DFT results

Formula & Space group & Method & Result & experimental value \\
\hline
ZnSO4 & Cmcm & r²SCAN+rVV10 & formation energy from the elements -1.62 eV atom⁻¹ & ZnSO4 (orthorhombic, Pnma): formation enthalpy = -982.8 kJ/mol (298 K) \\
K-[Al]-CHA zeolite with 0 Ge & - & r²SCAN-D4 & binding energy of N2 25.5 kJ mol⁻¹; binding energy of CO2 42.9 kJ mol⁻¹; pore limiting diameter 3.3 angstrom & - \\